Computed values

With DFT-r2SCAN, we obtain for As1 P4 Sn5 [Immm] (remark: metallic, and in good metals electrons carry most of the heat) a bulk over shear modulus of 1.67, a longitudinal sound speed of 4.88 km/s, a transverse sound speed of 2.82 km/s, a mean sound speed of 3.13 km/s, a Debye temperature of 333 K and a minimum lattice thermal conductivity of 0.75 W/(m K).